Computed values

LaAg3Zn5 in P4/mmm, no spin | DFT-r2SCAN | density 7.94 g/cc | cohesive energy 2.37 eV atom⁻¹ | density of states at the Fermi energy 0.357 per eV per atom
Tm₄FeSbO₁₀ in Pm, #6 | r2SCAN+U | density 8.42 g/cc | decomposition energy (negative if stable) 27 meV atom⁻¹